Q: What does HSE06 give for Ba3 Nb1 O9 Ta1 Ti1 (No. 156) (remark: doubtful: it includes the strain energy of another functional's geometry)?
A: The energy relative to the composition-weighted average of Ba3Ta2TiO9 and Ba3Nb2TiO9 in their P-3m1 forms is -2.883 meV per atom.